We ran DFT-r2SCAN on HfLi2As2 (P-3m1, #164) and found that its density is 6.19 g/cm³, its energy above competing phases is -59 meV/atom, its cohesive energy is 4.04 eV/atom and its states at Fermi level is 0.04 per eV per atom.
When WCr2SbO8 (P2, #3) is calculated with DFT-r2SCAN, the density is 7.00 g/cm³, the energy above competing phases is 90 meV/atom, the cohesive energy is 5.44 eV/atom and the states at Fermi level is 0.26 per eV per atom.
We ran DFT-r2SCAN on Mn3O5 (P-1, #2) and found that its density is 4.88 g/cm³, its energy above competing phases is 11 meV/atom and its cohesive energy is 5.03 eV/atom.
When Sr2FeMoO6 (C2/m) is calculated with r²SCAN+U, the density is 5.61 g/cm³. When Sr2FeMoO6 (double perovskite, P4/mmm) is measured, the density is 5714 kg/m³.